Calculated properties

YZr2N3 (I4/mmm), -0.5% biaxial strain in the (001) plane by WC -> N(E) within ~0.2 eV of EF 0.262 states/eV per atom, E_strained − E_unstrained 1.029 meV atom⁻¹, average in-plane normal stress (+ tensile, − compressive) -2.847 GPa
RbNCO (R3m) by WC -> volume per atom 22.9 Å³/atom
Zn5S4Te (I-4m2, tetragonal) by PBEsol -> Debye temperature ΘD from the average sound velocity 314.7 K
Mn4SSeTe2 (R3m, rhombohedral) by PET-OMat-S (machine-learned potential) -> incompressibility 35 GPa
SiSSe (Ima2, orthorhombic), (010) plane strained biaxially by -1% by PET-OMAD-S+D3(BJ) (machine-learned potential) (remark: doubtful: it relaxed to a cell whose proportions differ from the given one's by over 8%) -> lowest ω_opt(Γ) (< 0 if imaginary) 62.53 cm-1
CdZn3Se4 (Amm2, orthorhombic) by PBEsol -> volume per atom 25.0 Å³/atom
C2BrNO (P-1, triclinic) by r2SCAN+D3(BJ)-ATM -> volume per atom 19.1 Å³/atom
Au2KCs3AsP (Pm, monoclinic), (001) plane strained biaxially by +1% by PET-OMat-S (machine-learned potential) -> volume per atom 36.5 Å³/atom